crystal & space group & theory & density [g/cm³] & energy above competing phases [meV/atom] & cohesive energy [eV/atom] & states at Fermi level [per eV per atom] \\
\hline
Ca2TiN2 & P-3m1 & r2SCAN+rVV10 & 3.34 & 119 & 5.05 & 0.37 \\